With vdW-DF-C09, we obtain for VWSe₂Te₂ in P6̄m2 a density of states N(E) averaged over approximately EF ± 0.4 eV of 0.308 states/eV per atom, a spin polarisation in the vicinity of the Fermi level of -26.94 % and a max. atomic spin moment ms of 1.081 μB.

With WC, we obtain for SiC in Pmma a density of states N(E) averaged over approximately EF ± 0.4 eV of 0.147 states/eV per atom.

Calculations on neutral interstitial H in chromium silicide CrSi₂ in I4/mmm (27-atom supercell) with GGA-PBE yield a density of states N(E) averaged over approximately EF ± 0.4 eV of 0.176 states/eV per atom.

Calculations on substitutional Nb on the Mo site in zirconium molybdenum sulfide ZrMoS₄ in P6̄m2 (with 11.1% niobium) with GFN1-xTB (tight binding) (remark: doubtful: it relaxed to a cell whose proportions differ from the given one's by over 8%) yield a density of states N(E) averaged over approximately EF ± 0.4 eV of 0.348 states/eV per atom.